First-principles data

formula; symmetry; system; functional; remark; shortest wavelength at which a waveguide's dispersion is anomalous [nm]
Tl2CdGeTe4; I-42m, No. 121; -; MPB, on r²SCAN+rVV10 with the gap of HSE06; the shortest wavelength that was tried; 1941
AgGa2AsSe2; I-4m2; gap: G0W0; MPB, on r²SCAN with the gap of G0W0 from r²SCAN; -; 2116
LiSr2ReN4; P2_1/m, No. 11; -; MPB, on r²SCAN+rVV10 with the gap of HSE06; -; 703
La3BiO7; Cmcm, No. 63; -; MPB, on r²SCAN with the gap of HSE06; -; 712
Pb3(BO3)2; C2/m; gap: own; MPB, on r²SCAN+rVV10; -; 794
Zn2Ti3O8; P6_3mc, No. 186; -; r²SCAN+U with the gap of HSE06; -; 653
KNaLaTaO5; P4/nmm; -; MPB, on r²SCAN with the gap of HSE06; -; 638
BaTi2O5; C2, No. 5; -; MPB, on r²SCAN with the gap of HSE06; -; 623
LiScGeO4; Pnma, No. 62; -; MPB, on r²SCAN with the gap of HSE06; -; 615
SrLa2WO7; P2_1/c, No. 14; -; MPB, on r²SCAN with the gap of HSE06; -; 627
Lu2TeO6; P42/mnm; -; MPB, on r²SCAN with the gap of HSE06; -; 577
Sc2GeTe4; R-3m, No. 166; -; MPB, on r²SCAN with the gap of HSE06; the shortest wavelength that was tried; 1031